Computed values

HSE06 ΔSCF on r2SCAN+rVV10 geometries predicts that an F atom (in F5Mo; bonded to Mo; F-Mo 1.85 Å) of reacted MoF6 (split into F5Mo (on O and Sn) and F (on Sn)) on bare rutile SnO2(110) (coverage 0.78 per nm²) (remark: its lab check passed, but had no case like this; other products may be lower; less sure, as electrons probably drifted into a level that the hole pulls down) has a BE(F 1s) relative to E_vac of the surface prior to adsorption (single-line experimental calibration) of 691.41 eV.
HSE06 predicts that a complex of a substitutional germanium impurity at the yttrium site and an interstitial hydrogen atom in cubic Y₂O₃ (Ia-3) (charge -1, spin 1/2, on the Y site with 6 O at a mean 2.28 Å, about C1 symmetry, nucleus: O with 3 Y at 2.17 to 2.24 Å, 3.18 Å from the atom with the most spin) (remark: this charge is never the stable one) has a ¹⁷O A-tensor eigenvalue of smallest magnitude of -6.98 MHz, an intermediate-magnitude principal value of the ¹⁷O hyperfine tensor of -7.11 MHz, a ¹⁷O principal hyperfine coupling constant (largest in magnitude) of -15.2 MHz and a core correction A_1c to the ¹⁷O Fermi-contact hyperfine coupling of 2.06 MHz.
RPBE on rescaled r2SCAN geometries gives decohesion at a (111) layer of zirconium atoms substituting for cobalt in cubic CoSi₂ (Fm-3m) (fluorite prototype, 2.05 Zr/nm² or 1 per 4 primitive cells in the plane, uncharged cell, cleavage between planes with d = 1.53 Å, Si outermost on both fracture surfaces) (remark: not checked against measurements) a change in relaxed work of separation per Zr atom (bulk-to-surface segregation energy, negative if embrittling) of -1.62 eV, a change in relaxed work of separation ΔW_sep/W_sep,0 relative to the pure crystal of -19.7 % and an ideal work of separation to form two relaxed surfaces of 2.11 J/m2.
r²SCAN predicts that Zn_Ti at the (113) twin boundary in C54 TiSi₂ (0.72 nm² of boundary area per solute atom, cell axes in order of increasing length a, b, c) (remark: not checked against measurements; the fracture surfaces are metastable) has a Rice-Wang change in cleavage work per impurity atom (negative when embrittling), impurity at its minimum-energy site on either cleaved surface of -0.92 eV, a change in ideal work of separation per area, solute in its most stable free-surface site on either side of -0.21 J/m2 and a segregation energy at the free surface for the solute in its preferred site on either fracture surface, zero at a substitutional site in bulk TiSi₂ (negative = segregates) of -2.66 eV.
rev-vdW-DF2 gives an ordered monolayer of the aminosilane C10H16F9NSi (O-H* + R-SiMe2(NMe2) → O-SiMe2R* + HNMe2, R = 1H,1H,2H,2H-perfluorohexyl) on hydroxylated α-quartz SiO₂(0001) (9.7 geminal silanols/nm²) (areal density 2.44 nm⁻², 2-molecule supercell) (remark: not checked against measurements) an energy change per molecule on reaction of the gas with the uncoated surface (negative if energy is released) of -0.83 eV and a SAM formation energy per area vs the unfunctionalized surface and gas-phase precursor (favorable when negative) of -2.0 eV/nm².
PBEsol on HSE06 geometries gives a complex of a substitutional iron impurity at the gallium site and a substitutional tin impurity at the gallium site in GaN (charge 0, spin 2, about Cs symmetry, nucleus: Ga with 4 N at 1.91 to 1.96 Å, 3.13 Å from the atom with the most spin, mean of 2 alike) (remark: the isotropic part lacks core polarization) an isotropic hf interaction constant a of ⁶⁹Ga of 14.4 MHz and an axial hyperfine coupling constant b of ⁶⁹Ga (with A∥ = a + 2b) of 0.87 MHz.
RPBE at r2SCAN's lattice gives a complex of a substitutional silicon impurity at the indium site and an indium monovacancy in CuAu-I ordered InGaAs₂ (In and Ga in alternate (001) planes (the real alloy is mostly random), charge -1, Cs symmetry, local vibrational mode: the 2nd highest of 3) a harmonic wavenumber for a supercell of 64 lattice sites with single-k-point sampling of 337 cm⁻¹.
r²SCAN predicts that nickel diffusing by the vacancy mechanism in orthorhombic ZrSi₂ (Cmcm) (replacing Zr, paired with a vacancy on the Zr sublattice, axis lengths c < a < b) has a Q_B(Ni, TS) from Bader charge analysis of -1.11 e, a μ(Ni) at the transition state of 0 Bohr magnetons, a relaxation volume ΔV_rel at the transition state of 1.5 Å3, a d_min(Ni-Si) at the TS of 2.19 Å and a d_min(Ni-Zr) at the TS of 2.63 Å.
PBEsol gives an Pd adatom at a close-packed step edge on Pd(100) a step attachment energy at the ascending step edge, relative to the terrace (negative if bound to the step) of -0.347 eV.
r²SCAN predicts that a complex of a substitutional yttrium impurity at the lanthanum site and an oxygen monovacancy in A-type La₂O₃ (net charge 0, on the oxygen lattice site with 6 O–La bonds of 2.73 Å) (remark: such values missed their lab check) has a mean initial-state O 1s binding energy shift of 2 atoms at 2.3 Å from the defect centre, relative to the pristine crystal of 0.01 eV, a mean initial-state O 1s binding energy shift of 2 atoms at 3.1 Å from the defect centre, relative to the pristine crystal of -0.02 eV, an O 1s E_B(defective) − E_B(pristine) in the initial-state picture for an atom 3.2 Å from the defect centre of -0.05 eV, an O 1s E_B(defective) − E_B(pristine) in the initial-state picture for an atom 3.3 Å from the defect centre of 0.00 eV, an O 1s E_B(defective) − E_B(pristine) in the initial-state picture for an atom 3.6 Å from the defect centre of 0.02 eV and an O 1s E_B(defective) − E_B(pristine) in the initial-state picture for an atom 3.7 Å from the defect centre of 0.00 eV.
r2SCAN ΔSCF on r2SCAN+rVV10 geometries gives a C atom (in C2H5Zn; bonded to 2 H, C and Zn) of the adsorbed product of the step O-H* + ZnEt2 → O-ZnEt* + C2H6 on hydroxylated wurtzite ZnO(10-10), with 3.0 terminal OH, 3.0 bridging OH and 3.0 H2O per nm² (coverage 0.75 per nm²) (remark: not checked against measurements; the product may have lower forms) a core-level binding-energy shift of C 1s with respect to C bonded to 2 H, C and Zn in ZnEt2 vapor of -0.98 eV, an initial-state part of the C 1s binding-energy shift relative to C bonded to 2 H, C and Zn in gaseous diethylzinc of 0.18 eV and a final-state (screening) part of the C 1s shift (relative to C bonded to 2 H, C and Zn in gaseous ZnEt2) of -1.16 eV.
transition-state theory on r2SCAN+rVV10 gives a single Ti adatom on Cu(100) under 1.5% of biaxial tension (remark: not checked against measurements) a per-path rate constant for hopping in the lowest-barrier direction at 25 °C of 700000 s⁻¹, a per-path rate constant for hopping in the lowest-barrier direction at 100 °C of 1.6e+07 s⁻¹, a per-path rate constant for hopping in the lowest-barrier direction at 250 °C of 5.3e+08 s⁻¹ and a per-path rate constant for hopping in the lowest-barrier direction at 400 °C of 3.7e+09 s⁻¹.
r²SCAN gives an O atom (bonded to 2 In and 1 Ga; 2.53 Å from the defect) at interstitial H (charge -1; as a hydroxyl; nearest metals Ga at 2.3 Å, Ga at 2.7 Å, Ga at 2.7 Å, Ga at 2.7 Å and In at 2.8 Å) in amorphous oxide of In and Ga in the atomic ratio 1:5 (remark: such values missed their lab check; a learned potential made the glass; metals trap two of the electrons, and in HSE06 such forms are almost never as stable as charge +1; includes a lasting rearrangement of the glass) a ¹⁷O quadrupole coupling constant (C_Q) of 4.47 MHz and a quadrupole asymmetry parameter η of 0.49.
G0W0@ωB97X-D3(BJ)//ωB97X-D3(BJ) gives gaseous BCl2(dmp) (name: dichloro(3-dimethylaminopropyl)borane) (remark: not checked against measurements) a binding energy of occupied level 19 counted down from the HOMO, degenerate levels counted once of 21.6 eV, a binding energy of occupied level 20 counted down from the HOMO, degenerate levels counted once of 22.7 eV, a binding energy of occupied level 21 counted down from the HOMO, degenerate levels counted once of 23.8 eV, a binding energy of occupied level 22 counted down from the HOMO, degenerate levels counted once of 23.9 eV, a binding energy of occupied level 23 counted down from the HOMO, degenerate levels counted once of 24.9 eV and a binding energy of occupied level 24 counted down from the HOMO, degenerate levels counted once of 24.9 eV.
RPBE//rev-vdW-DF2 predicts that the reaction Al(dmap)Cl2* → AlCl2* + dmap* on Al-terminated Ni2Al3(10-11) (dmap: 1-dimethylamino-2-propoxide) (remark: DFT didn't follow the whole path) has an activation energy from the adsorbed reactant of 1.04 eV and a TS energy vs. gas-phase reactant of 0.32 eV.
r2SCAN+rVV10 on rev-vdW-DF2 geometries gives an ordered monolayer of the thiol C6H5F9S (R-SH → RS* + H*, R = 1H,1H,2H,2H-perfluorohexyl, H* on a surface anion) on (-111) face of bare monoclinic ZrO₂ (remark: this kind of calculation missed its lab check; at one density or more, protons moved, so the layer isn't quite the equation's product) a more stable of the coverages 2.25 and 3.38 by energy per molecule of 2.25 molecules/nm².
RPBE//rev-vdW-DF2 gives the elementary step TiCl₄* → TiCl₃* + Cl* on Al₃Ti(110) (Al termination) with C₂H₅ pre-adsorbed at 5.7 per nm² (in-plane cell area 1.4 nm²) (remark: the program warned about an electronic state; the layer rearranges into a higher form than its reference, and a lower one may exist; only an estimate, as no saddle converged; the reactant is unbound in this method, so this means little) an activation energy from the adsorbed reactant of 1.99 eV.
HSE06 gives a Si dangling bond (backed by two C and one N) with Sb in place of the Si near the interface of nitrided SiO2 on 4H-SiC(11-20) (0.7 Å into the 4H-SiC from interface 2) (remark: one site in one model; one charge is only metastable; this method missed its lab check) an E_t − E_v (0/-1), 4H-SiC of 3.95 eV and an E_t − E_v (-1/-2), 4H-SiC of 4.03 eV.
rev-vdW-DF2 predicts that an ordered monolayer of the thiol C11H22S (R-SH → RS* + ½ H2, R = undec-10-enyl) on uncoated TiN(100) substrate (areal density 3.74 nm⁻², 1-molecule supercell) (remark: not checked against measurements) has an energy change per molecule on reaction of the gas with the uncoated surface (negative if energy is released) of -1.94 eV, a SAM formation energy per area vs the unfunctionalized surface and gas-phase precursor (favorable when negative) of -7.3 eV/nm² and a work function of the bare surface of 3.20 eV.
DD-PBE0 on HSE06 geometries gives Al on Si's site next to Ti on Hf's site in HfSiO4 (I41/amd) (charge +1, spin 1, about C1 symmetry, nucleus: O with 1 Al at 1.76 Å, 1 Ti at 1.95 Å and 1 Hf at 2.81 Å, 2.89 Å from the atom with the most spin) a Fermi contact hyperfine coupling a_iso of ¹⁷O of -31.8 MHz, an axial component of the ¹⁷O hyperfine tensor, (A∥ − A_iso)/2 of -49.4 MHz, a ¹⁷O quadrupole coupling constant of -10.8 MHz and a net spin within the atom's Voronoi cell of 0.654 electrons.
r2SCAN+rVV10 on rescaled rev-vdW-DF2 geometries predicts that P in place of one Ru atom 4.4 Å below the Ru(10-11) surface (remark: the same calculation in rev-vdW-DF2 missed its lab check on pure metals) has an E_subst for P replacing Ru, with μ(P) = E(PH₃, gas) − (3/2)E(H₂, gas) and μ(Ru) = E(solid Ru) per atom of 0.35 eV.
r2SCAN+rVV10 gives the reaction OH* + NH3 → NH2* + H2O (surface group's replacement) on OH-covered bixbyite In₂O₃(111), bridging OH site density 3.4 per nm² (A = 1.78 nm² per surface cell) a zero-point energy correction to the activation energy from the adsorbed state of -0.04 eV, a zero-point vibrational energy (ZPVE) correction to the TS energy, relative to the separated reactants of 0.08 eV, a zero-point vibrational energy (ZPVE) correction to the adsorption energy of the reactant before it reacts of 0.12 eV and a ZPE contribution to the overall reaction energy, with reactants and products both at infinite separation of -0.01 eV.
LDA gives Pca2₁ ZrO₂ with an uncompensated oxygen-vacancy concentration of 3.12% of the O sublattice (biaxially strained (-2%) (111) film, Zr₃₂O₆₂ cell, single-domain polarization reversal passing through the tetragonal phase) (remark: not checked against measurements) a ferroelectric switching barrier of 37.2 meV per formula unit, an energy of the polarization-reversed state with respect to the starting state, for a fixed dopant arrangement of -2.1 meV per formula unit and a P_s along c (ΔP/2) of 63.9 μC/cm².
optB88-vdW//rev-vdW-DF2 predicts that the reaction Co(iPr-amd)2* → Co(CH3CH(CH2)NC(CH3)NCH(CH3)CH3)(iPr-amd)* + H* on Co/Si-terminated CoSi(100) precovered with 20.5 Co per nm² (1.56 nm² cell, iPr-amd: N,N'-diisopropylacetamidinate) (remark: the same calculation in rev-vdW-DF2 missed its lab check on clean surfaces' barriers; the clean surface was searched harder than the layer) has an E_TS(covered) − E_TS(clean), both relative to the gas phase of -0.52 eV.
transition-state theory on r2SCAN+rVV10 with rev-vdW-DF2's prefactor gives an individual indium atom on otherwise adsorbate-free W₂N(001) with a tetragonal β-Mo₂N-type lattice (remark: this method missed its lab check on barriers; the slab's magnetism may be an artefact; the surface is metastable, as it has a lower form) a per-path rate constant for hopping in the lowest-barrier direction at 25 °C of 1.6 s⁻¹, a per-path rate constant for hopping in the lowest-barrier direction at 100 °C of 470 s⁻¹, a per-path rate constant for hopping in the lowest-barrier direction at 250 °C of 320000 s⁻¹ and a per-path rate constant for hopping in the lowest-barrier direction at 400 °C of 1.2e+07 s⁻¹.
r²SCAN predicts that WC (P-6m2) (WC-type structure, under a constant hydrostatic pressure of 4 GPa, in tension along [0001], other stresses relaxed, stress and strain counted from the hydrostatic state) (remark: past the first instability in r2SCAN) has a length of the most stretched W–C bond at 30% tensile strain of 2.437 Å, a length of the most stretched W–C bond at 32.5% tensile strain of 2.460 Å and a length of the most stretched W–C bond at 35% tensile strain of 2.481 Å.
r2SCAN ΔSCF on HSE06 geometries predicts that a Hf atom (bonded to 5 O at 2.03 to 2.22 Å and 1 N at 2.34 Å; bonded to the added N; 0.4 Å into the amorphous HfO2 from the interface) at an O vacancy with added N (charge +1; 0.2 Å into the amorphous HfO2 from the interface) in a stack of amorphous HfO2 on amorphous InGaZn4O7 (remark: atoms' shifts narrowly missed their lab check; one small model of the interface; the frozen core made Hf's shifts 21% too large in test molecules) has a change in the same atom's Hf 4f binding energy on introducing the defect of 0.12 eV.
DD-PBE0 on HSE06 geometries gives a complex of a substitutional magnesium impurity at the hafnium site and a substitutional strontium impurity at the hafnium site in HfZrO₄ (Pc) (polar orthorhombic phase, Hf and Zr in alternate (001) planes, charge -1, spin 1/2, about C1 symmetry, nucleus: Mg with 7 O at 1.92 to 2.31 Å, part of the defect, 2.13 Å from the atom with the most spin) (remark: this charge is never the stable one) a ²⁵Mg quadrupolar coupling constant C_Q of -9.50 MHz and a net spin within the atom's Voronoi cell of -0.004 electrons.
PBEsol on rescaled r2SCAN geometries predicts that decohesion at a (111) layer of arsenic atoms substituting for iridium in cubic Ir (Fm-3m) (3.91 As atoms/nm² (1 per 4 primitive surface cells), charge-neutral supercell, cleaved between atomic layers 2.22 Å apart) (remark: not checked against measurements) has a W_sep(with As) − W_sep(pure) per As atom for rigid cleavage of -1.42 eV, a critical stress σ_c for rigid cleavage, estimated at the r²SCAN peak-stress opening of 35.9 GPa and a peak traction change Δσ_max/σ_max,0 relative to the pure crystal (estimated at the r²SCAN peak opening) of -19.8 %.
ωB97M-V/SMD//B3LYP-D4 gives aqueous Si-C bond breaking by two HF etchant molecules in the Si(OH)₂F-CH₃ cluster model of low-k carbon-doped oxide (3 extra explicit H2O, [preassociated etchant] = 1 M, associative mechanism) (remark: this method missed its lab check) a G(reactant complex) − G(separated reactants) at 25 °C of 20.2 kJ mol⁻¹, a ΔG_TS1 relative to the sum of the isolated reactants (Si–F bond making, T = 25 °C) of 55.3 kJ mol⁻¹, a G_rel of the 1st intermediate (adduct, T = 25 °C, referenced to separated reactants) of 41.0 kJ mol⁻¹, a ΔG(isolated reactants → TS2) at 25 °C (Si-F formation and 2 H transfers in TS2) of 92.4 kJ mol⁻¹, a G_rel of intermediate 2 (adduct, 25 °C, reference: reactants at infinite separation) of 24.3 kJ mol⁻¹ and a free energy of transition state 3 relative to the isolated reactants, Si-C rupture and H transfer, 25 °C of 138.2 kJ mol⁻¹.
r2SCAN on r2SCAN+rVV10 geometries predicts that γ-InSe (R3m) with 3.12 % of the Se atoms substituted by Cl, i.e. 5.3×10²⁰ Cl per cm³ (bulk layered crystal, periodic array of neutral dopants, site beside 3 In (in its layer's upper half, along z), at the undoped r2SCAN+rVV10 lattice) (remark: the same calculation in HSE06 missed its lab check) has a change in the electron optical mass on including SOC (rigid bands of the undoped host filled with as many electrons) of 1 %.
harmonic transition-state theory on r2SCAN+rVV10//rev-vdW-DF2 gives the reaction Ti(CH3)Cl3* → Ti(CH3)Cl2* + Cl* on Al-terminated γ-TiAl(110) precovered with 6.6 C2H5 per nm² (in-plane cell area 1.37 nm²) (remark: the same calculation in rev-vdW-DF2 missed its lab check on clean surfaces' barriers; the surface itself rearranges; an adsorbed state may be short-lived; the barrier may be far too high, as the path may not begin at the reactant's lowest pose; the layer rearranges into a higher form than its reference, and a lower one may exist; may include a further rebuilding of the surface; the barrier may be far too high, as the top wasn't joined to the reactant; no saddle, as the path falls straight to the products; the slab's lower magnetic state isn't used; may be too fast, as any rise to the separated fragments isn't counted) a log10 of the forward rate constant in s⁻¹ at 200 °C of -7.4, a log10 of the forward rate constant in s⁻¹ at 300 °C of -4.6 and a log10 of the forward rate constant in s⁻¹ at 400 °C of -2.6.